Q: What does r²SCAN give for Ba₂ZnSeO₆ (Fm3̄m) ((001) biaxial strain, ε = -1.2%)?
A: The lowest optical phonon at the zone centre (negative if imaginary) is 85.37 cm⁻¹.